Crystal  Symmetry  System  Method  Remark  Result
RbErO2  R-3m  (11-20) slab, thickness t = 5.2 Å  r2SCAN  -  maximum spin magnetic moment on a single atom 2.946 Bohr magnetons
Ba2YO3F  P4/nmm  (100) surface, 8.7 Å film  TM  -  IP 3.7 eV
ordered Mg0.5Cd0.5S  Pmc21  (010) slab, thickness t = 14.1 Å  r2SCAN+rVV10  -  E_vac − E_CBM 3.9 eV
molybdenum tetrabromide (MoBr4)  C2/m  neutral vacancy on the molybdenum sublattice, molybdenum-rich, 30 atoms/cell  rVV10  doubtful: the cell, or its vacuum, may be too small for this result  E_form 2.9 eV